Simulation summary

With PET-OMAD-S (machine-learned potential), we obtain for Ta2WMo2 (C2/m) a ΔHf of -0.08 eV atom⁻¹.
With MACE-MPA-0 (machine-learned potential), we obtain for HfZr5N6 (P-6m2) a ΔHf of -1.71 eV atom⁻¹.
With PBE, we obtain for WV2MoO10 (P-4) (remark: doubtful: it includes the strain energy of another functional's geometry) a ΔHf of -2.16 eV atom⁻¹.
Calculations on PtNi2Si6 (P-3m1) with PBE yield a ΔHf of -0.35 eV atom⁻¹.
With PBE, we obtain for Mo2TaNbO8 (Cmm2) a ΔHf of -2.24 eV atom⁻¹.
With PBE, we obtain for HfZrTi2O8 (Pm) (remark: doubtful: it includes the strain energy of another functional's geometry) a ΔHf of -3.15 eV atom⁻¹.
With LDA, we obtain for MgCdZn2SeTe3 (Pm) (remark: doubtful: it includes the strain energy of another functional's geometry) a ΔHf of -0.51 eV atom⁻¹.
Calculations on LaSi (lanthanum monosilicide) (Cmcm) with SevenNet-l3i5 (machine-learned potential) yield a ΔHf of -0.75 eV atom⁻¹. Experiment gives LaSi (Pnma) a formation enthalpy of -130 kJ/mol (298 K).